According to HSE06, YFeB₂O₆ (R3̄) (remark: not the ground state) has a magnetic moment per atom of 0.5 μB/atom.
According to HSE06, Cs2KCuF6 (Fm-3m) has an average volume per atom of 18 Å³ per atom.
According to r2SCAN, Ca₅As₈ (C2/m) has a formation energy per atom of -1.0 eV/atom.
In experiments on ZrO2 (baddeleyite, P21/c), the formation enthalpy is -1097.5 kJ/mol (298.15 K). At the LDA level, orthorhombic-I ZrO2 (Pbca) (remark: doubtful: it includes the strain energy of another functional's geometry) shows a formation energy per atom of -3.9 eV/atom.
At the PBEsol level, In₂Al₂PSb₂As (Pmm2) shows a shear modulus (VRH average) of 28.45 GPa, an aggregate Young's modulus Y (VRH) of 73.21 GPa, an ω_max(Γ) of the simulation cell of 368.8 1/cm, an energy of mixing ΔE_mix (reference states: In₂Al₂PAs₃ and In₂Al₂PSb₃, both in space group Pmm2) of 23.73 meV/atom, a ν_VRH of 0.286 and a HV (empirical estimate) of 4.297 GPa.
At the PBEsol level, Cu3AsO2Se2 (C2) shows a density of states N(E) averaged over approximately EF ± 0.2 eV of 0.565 states/eV per atom.
According to LDA, La₂CoGe (R3m) has a formation energy per atom of -0.4 eV/atom.
According to PBEsol, InGa4As2Sb3 (R3m) (+0.75% uniaxial strain along [0001]) has an average volume per atom of 27 Å³ per atom.
According to PET-OMat-S (machine-learned potential), Ta₅V (P4/mmm) (remark: without LO-TO splitting) has a highest Γ-point phonon frequency of 191 1/cm.
According to SevenNet-l3i5+D3(BJ) (machine-learned potential), Sc₄Se₃SCl₄ (Fmm2) (-2% biaxial strain parallel to (001)) has an average volume per atom of 23 Å³ per atom.
According to PBEsol+DMFT, Hf₂CrMn₂Fe (C2/m) has a largest screened d-shell local moment in the paramagnetic phase of 1.277 μB, a largest equal-time local magnetic moment of any d shell of 2.423 μB and a quasiparticle mass enhancement of 2.214.
At the PBEsol level, HfZrCN (Pmn2₁) shows a lowest optical-branch frequency at the BZ center (negative for an imaginary mode) of 45.19 1/cm, an electron-phonon coupling constant λ of 0.428 and an electron mean free path at 300 K of 7.498 nm.